compound  space group  case  method  result
Sr2CeO4  Pbam  gap: HSE06, wavelength: 589, thickness: 500  r2SCAN+U with independent particles and HSE06's gap, at long wavelengths  long-wave refractive index by independent particles 1.93; long-wave birefringence by independent particles 0.045
trigonal GeTe3  P3m1, No. 156  -  rev-vdW-DF2  formation energy -0.01 eV/atom
rhombohedral ordered GeSe0.8S0.2  R3m, No. 160  -  HSE  theoretical least direct gap 0.71 eV
orthorhombic TeF4  P212121, No. 19  -  diffusion Monte Carlo on cohesion (with LDA's fixed nodes, against r2SCAN+rVV10)  correction by diffusion Monte Carlo to the cohesive energy -0.28 eV per atom
cubic PbNi6Y12  Im-3, No. 204  (411)-oriented surface, treated as non-magnetic  GGA-PBEsol  work function 3.06 eV
Fe3B2  P4/mbm  -  r²SCAN  density 7.11 g/cm³; energy above competing phases -2 meV/atom; cohesive energy 5.53 eV/atom; states at Fermi level 0.43 per eV per atom
anti-Ruddlesden-Popper Bi2Ba4O  -  -  r2SCAN+rVV10  volume 36.9 Å³/atom
cubic FeMn2Si  F-43m, No. 216  -  PBEsol+DMFT at 600 K with a fixed double counting  magnetic ions' share of the states at the poorer edge of the gap by DMFT, taken as 0 if there is no gap or a wide band sets it 0.00 %